DFT results

We ran DFT-r2SCAN on H interstitial in amorphous In-Zn-O (In:Zn = 2:1) (charge -1, as a hydroxyl whose O is bonded to In at 2.22 Å, In at 2.24 Å, In at 2.65 Å, with the next O 2.18 Å from H) (remark: a learned potential made the glass; this method's wavenumbers just missed their lab check) and found that its O-H stretching frequency in the harmonic approximation is 3578 1/cm, its O-H bond length is 0.974 Å and its Bader atomic charge of H is 0.59 e.